Computed values

Calculations on CH3CH* → CH3C* + H* on Co/Si-terminated CoSi(100) with harmonic transition-state theory on rev-vdW-DF2 (remark: this method missed its lab check on barriers) yield a log10 of the forward rate constant in s⁻¹ at 200 °C of 7.3, a log10 of the forward rate constant in s⁻¹ at 300 °C of 8.4, a log10 of the forward rate constant in s⁻¹ at 400 °C of 9.2 and a log10 of the reverse rate constant in s⁻¹ at 300 °C, per site at unit coverages of 9.8.

With r2SCAN+rVV10 + spin-orbit coupling, we obtain for an adatom of K on free-standing monolayer 2H-MoS2 (remark: a shallow level, mostly set by the cell's size; depends on the cell's size; such values missed their lab check) a (+/0) thermodynamic transition level above the valence band edge of 1.37 eV, a (+/0) thermodynamic transition level below the conduction band edge of 0.36 eV and a (+1/0) transition level referenced to vacuum of -4.76 eV.

Calculations on As3Mo2 [#12] (r²SCAN geometry, b < c < a setting) with PBEsol + Boltzmann transport with a constant relaxation time (remark: the same calculation in r2SCAN missed its lab check on Hall coefficients for a constant mean free path; a component's sign depends on the scattering that is assumed; so anisotropic that a polycrystal's value can lie far from the mean) yield a low-field ordinary Hall constant at 295 K, averaged over field directions (positive if hole-like) of 3.58 ×10⁻¹⁰ m³/C.

With r2SCAN-D4//ωB97X-D3(BJ), we obtain for dissociative electron capture by gaseous Ni(CO)2(OH2) to form the Ni(CO)2⁻ anion and neutral H2O (remark: not checked against measurements; the double hybrid and the other functionals disagree) a reaction threshold energy from thermochemistry at 0 K of -0.08 eV.

Calculations on the gas-phase dissociative electron attachment e⁻ + RuCpMe(CO) → RuCp(CO) + CH3⁻ with B2GP-PLYP-D3(BJ)//ωB97X-D3(BJ) (remark: not checked against measurements) yield a reaction threshold energy from thermochemistry at 0 K of 2.65 eV.

Calculations on Ir(acac)3 + O → Ir(CH3C(O)CC(CH3)O)(acac)2 + OH (reactants and products adsorbed on Ir(111)) (acac: acetylacetonate) with harmonic transition-state theory on RPBE//rev-vdW-DF2 (remark: the barrier may be far too high, as the path may not begin at the reactant's lowest pose) yield a log10 of the forward rate coefficient in s⁻¹ per surface site at 200 °C, for unit coverages of the reactants of 2.3, a log10 of the forward rate coefficient in s⁻¹ per surface site at 300 °C, for unit coverages of the reactants of 4.3, a log10 of the forward rate coefficient in s⁻¹ per surface site at 400 °C, for unit coverages of the reactants of 5.7 and a log10 of the reverse rate constant in s⁻¹ at 300 °C, per site at unit coverages of 6.4.

Calculations on an O atom (neighbours Zn at 1.93 Å (which has 4 O), Zn at 1.96 Å (4 O), Zn at 1.98 Å (3 O), Zn at 2.01 Å (4 O); 2.6 Å from the defect) at an O vacancy holding one H (charge +1; as H on metal; the missing O was bonded to 1 In and 3 Zn; nearest metals Zn at 1.7 Å, Zn at 1.9 Å, In at 2.2 Å, Zn at 2.5 Å and Ga at 3.6 Å) in In-Ga-Zn oxide (amorphous, 1:1:4 metal atomic ratio) with LAK ΔSCF on r2SCAN geometries (remark: not checked against measurements; a learned potential made the glass; without the cell's charged background, about 0.2 eV higher per unit of positive charge) yield a ΔBE(O 1s) relative to the O mean in the defect-free film of 0.11 eV.

Calculations on the B step edge (close-packed, triangular microfacet) on the (111) face of Pt [#225] (obtained from the unreconstructed stepped (775) surface with single-layer steps and 15.2 Å terraces) with DFT (PBEsol) yield a step relaxation energy per period (unrelaxed minus relaxed) of 331 meV, a number of extra broken bonds per step period relative to the terraces (3.32 Å cutoff) of 2, a repeat distance along the step of 2.77 Å and a h_step of 2.26 Å.

With LAK on r2SCAN geometries, we obtain for an O atom (bonded to 2 In and 1 Ga at 1.81 to 2.17 Å) in In-Ga-Zn oxide (amorphous, 1:3:2 metal atomic ratio) (quenched structure 4, no defects) (remark: such values missed their lab check; a learned potential made the glass) an electric quadrupole coupling constant C_Q of the O-17 nucleus of 4.40 MHz.

With PW6B95-D3(BJ)//ωB97X-D3(BJ), we obtain for the gas-phase reaction SiCl(CH3)3 + SiH(NH2)3 → SiH(CH3)3 + SiCl(NH2)3 (second reactant: a molecular model of a hydride on nitride; surface modeled: silicon nitride) (remark: not checked against measurements) an enthalpy of reaction at 298 K of -1.7 kJ/mol.

Calculations on an isolated pair of neutral Pd and Pb atoms (lowest electronic state found, spin-unrestricted) with scalar-relativistic r2SCAN yield a ⟨S**2⟩ at r = 0.4 Å of 0.00, a ⟨S**2⟩ at r = 0.45 Å of 0.00, a ⟨S**2⟩ at r = 0.5 Å of 2.01, a ⟨S**2⟩ at r = 0.6 Å of 1.00, a ⟨S**2⟩ at r = 0.7 Å of 2.01 and a ⟨S**2⟩ at r = 0.8 Å of 2.01.

Calculations on a C atom (in C9H24HfN3; bonded to 2 H, N and C; one of 3 alike) of the adsorbed product of the step N-H* + Hf(NEtMe)4 → N-Hf(NEtMe)3* + HNEtMe on NH2/H-terminated Si(100)-(2×1) (one of each per dimer, all NH2 on the same side of the dimer row) (adsorbed at an areal density of 0.85/nm²) with PBEsol ΔSCF on r2SCAN+rVV10 geometries (remark: its lab check passed, but had no case like this; the product may have lower forms) yield a C 1s BE (vs. E_vac of the adsorbate-free surface, one-point calibration to experiment) of 289.51 eV.